- AgSeF6 (Fm-3m): DFT-LDA polycrystalline Poisson's ratio ν (Hill average) 0.392
- GaCuPt₂ (Pmmm): GGA-PBEsol polycrystalline Poisson's ratio ν (Hill average) 0.365, longitudinal sound velocity vl (polycrystalline) 4.410 km/s, polycrystalline shear wave velocity 2.035 km/s, θD^el 284.7 K
- AgNi₄Nd (F4̄3m): GGA-PBEsol polycrystalline Poisson's ratio ν (Hill average) 0.303, longitudinal sound velocity vl (polycrystalline) 4.944 km/s, polycrystalline shear wave velocity 2.629 km/s, θD^el 364.8 K
- CuPF6 (Fm-3m): GGA-PBEsol polycrystalline Poisson's ratio ν (Hill average) 0.451, longitudinal sound velocity vl (polycrystalline) 4.070 km/s, polycrystalline shear wave velocity 1.211 km/s, θD^el 170.6 K
- AuPtTi₂ (Cmmm): GGA-PBEsol polycrystalline Poisson's ratio ν (Hill average) 0.317, longitudinal sound velocity vl (polycrystalline) 4.782 km/s, polycrystalline shear wave velocity 2.477 km/s, θD^el 331.1 K
- RuWNbTi (Pmmm): GGA-PBEsol polycrystalline Poisson's ratio ν (Hill average) 0.314, longitudinal sound velocity vl (polycrystalline) 5.693 km/s, polycrystalline shear wave velocity 2.967 km/s, θD^el 397.4 K
- Hf3MoC4 (Pm-3m): GGA-PBEsol polycrystalline Poisson's ratio ν (Hill average) 0.213, longitudinal sound velocity vl (polycrystalline) 6.659 km/s, polycrystalline shear wave velocity 4.021 km/s, θD^el 584.1 K
- LiTiRhSn (F-43m): GGA-PBEsol polycrystalline Poisson's ratio ν (Hill average) 0.295, longitudinal sound velocity vl (polycrystalline) 5.501 km/s, polycrystalline shear wave velocity 2.969 km/s, θD^el 399.5 K
- cubic NbBaO₃, at 15 gigapascals: r²SCAN polycrystalline Poisson's ratio ν (Hill average) 0.299, longitudinal sound velocity vl (polycrystalline) 7.500 km/s, polycrystalline shear wave velocity 4.017 km/s, θD^el 570.2 K
- Hf3MoN (Pm-3m): GGA-PBEsol polycrystalline Poisson's ratio ν (Hill average) 0.301, longitudinal sound velocity vl (polycrystalline) 4.865 km/s, polycrystalline shear wave velocity 2.597 km/s, θD^el 338.2 K
- double perovskite Ba2ScNbO6 (Fm-3m): GGA-PBEsol polycrystalline Poisson's ratio ν (Hill average) 0.245, longitudinal sound velocity vl (polycrystalline) 6.905 km/s, polycrystalline shear wave velocity 4.014 km/s, θD^el 553.0 K
- Sc₆Ca₄O₁₃ (I4̄3m): HSE12s polycrystalline Poisson's ratio ν (Hill average) 0.367, longitudinal sound velocity vl (polycrystalline) 6.525 km/s, polycrystalline shear wave velocity 2.993 km/s, θD^el 384.5 K
- LiMgPtAs (F-43m): GGA-PBEsol polycrystalline Poisson's ratio ν (Hill average) 0.372
- HfS₂ (hafnium disulfide) (Fd3̄m): PET-OMAD-S (machine-learned potential) polycrystalline Poisson's ratio ν (Hill average) 0.230, longitudinal sound velocity vl (polycrystalline) 3.712 km/s, polycrystalline shear wave velocity 2.198 km/s, θD^el 258.3 K
- pyrite-type osmium dioxide: GGA-PBEsol polycrystalline Poisson's ratio ν (Hill average) 0.296, longitudinal sound velocity vl (polycrystalline) 6.662 km/s, polycrystalline shear wave velocity 3.584 km/s, θD^el 559.1 K
- InB₃N₄ (P4̄3m): DFT-LDA polycrystalline Poisson's ratio ν (Hill average) 0.270, hardness (Vickers, empirical estimate) 24.24 GPa, longitudinal sound velocity vl (polycrystalline) 9.681 km/s, polycrystalline shear wave velocity 5.438 km/s, θD^el 909.5 K